Calculated properties

crystal & symmetry & case & theory & result & expt. \\
\hline
ZB InP(110) slab & - & slab thickness = 8.4 Å & DFT (PBE) & electron affinity 4.01 eV & electron affinity = 4.38 eV (single crystal, (110) face, photoelectric threshold minus gap) \\
rock-salt LaSe & Fm-3m & - & DFT (PBE) & density of states within about 0.4 eV of the Fermi level 0.515 states/eV per atom & - \\